ordered Sc₀.₄In₀.₂Al₀.₄N (R3̄m), under an applied pressure of 12 GPa by DFT-PBEsol -> volume per atom 9.8 Å3/atom
ordered In₀.₂Al₀.₈P (I4̄m2) by DFT-PBEsol -> static dielectric constant 11.1
Cd3HgSe4 (I-42m) by DFT-PBEsol -> enthalpy of formation -0.48 eV atom⁻¹
AlB2-type TiB2 (P6/mmm), +2.4% biaxial strain in the (10-10) plane by DFT-HSE06 (remark: without LO-TO splitting) -> highest optical phonon frequency at Γ 921 cm^-1
Lu₃AsS₂ (P3̄m1) by PET-OMat-S (machine-learned potential) -> modulus of rigidity (Hill average) 48.91 GPa, VRH Young's modulus 125.1 GPa, elastic modulus C11 156.5 GPa, elastic modulus C12 52.11 GPa, elastic modulus C13 73.90 GPa, elastic modulus C33 135.8 GPa
TiGeSi (C2/m), in the unit cell of MoGeSi by HISS -> electronic density of states near the Fermi level (within about 0.2 eV) 0.587 states/eV per atom
NbNiGe (P6̄2m) by LAK -> electronic density of states near the Fermi level (within about 0.2 eV) 0.751 states/eV per atom, energy relative to the P4/nmm phase 29.01 meV atom⁻¹
ReCoGe (P63/mmc) by DFT-HSE06 -> calculated band gap 0.00 eV
YScCTe (P63mc), on the lattice of YScCSe by DFT-PBEsol -> electronic density of states near the Fermi level (within about 0.2 eV) 0.211 states/eV per atom
Sc₄CuPd₃ (P4/mmm) by DFT-PBEsol (remark: without LO-TO splitting) -> highest optical phonon frequency at Γ 266 cm^-1
TaV2SiC4 (P3m1), +1% biaxial strain in the (10-10) plane by DFT-PBEsol -> volume per atom 11.7 Å3/atom
NbMo₂CN₂ (Amm2) by DFT-PBEsol -> min. optical phonon freq. at Γ (imag. as negative) 183.5 cm^-1, total EPC strength λ 0.299, mean free path of electrons at room temperature 10.28 nm